Crystal, Case, Method, Remark, Result
methyl-functionalized amorphous SiO2 (model of SiOCH) with 2.8 Si-CH3/nm² and 1.4 OH/nm², "tris(tert-butoxy)(hydroxy)silane adsorbed on a full inhibitor layer of (dimethylamino)trimethylsilane (bound by SiMe3(NMe2) + H* → SiC3H9* + C2H7N; 0.7 per nm²), cell footprint 1.45 nm²", r2SCAN+rVV10, one patch of a glass that a learned potential made; the slab may have a lower form, minimum H(molecule)–O(surface) distance 1.94 angstrom; precursor Si height relative to the top of the undisturbed layer (highest heavy atom) -0.2 angstrom; net Bader charge of the adsorbed molecule -0.01 e
amorphous WO3 with 4.1 OH/nm² (model of the native oxide on W), "H2 adsorbed on a full inhibitor layer of ethanol (bound by EtOH + OH* → C2H5O* + H2O; 3.4 per nm²), cell footprint 1.46 nm²", r2SCAN+rVV10, one patch of a glass that a learned potential made, minimum H(molecule)–O(surface) distance 2.69 angstrom; net Bader charge of the adsorbed molecule 0.00 e
"disordered RuO2 layer on Ru(0001), with 3.8 OH per nm² (a model of ruthenium's native oxide)", "bis(ethylcyclopentadienyl)ruthenium adsorbed on a full inhibitor layer of acetic acid (bound by AcOH + OH* → C2H3O2* + H2O; 3.8 per nm²), cell footprint 1.57 nm²", r2SCAN+rVV10, one patch of a glass that a learned potential made, minimum H(molecule)–O(surface) distance 2.31 angstrom; precursor Ru height relative to the top of the undisturbed layer (highest heavy atom) -0.3 angstrom; net Bader charge of the adsorbed molecule 0.18 e